Computed values

1. amorphous Y2O3–HfO2–Al2O3–La2O3 (22.7 mol% Y2O3, 43.8 mol% HfO2, 19.5 mol% Al2O3, 14.1 mol% La2O3): r²SCAN+rVV10 (remark: a learned potential made the glass) harmonic heat capacity (500 K) 0.440 J/(g K), harmonic heat capacity (600 K) 0.455 J/(g K)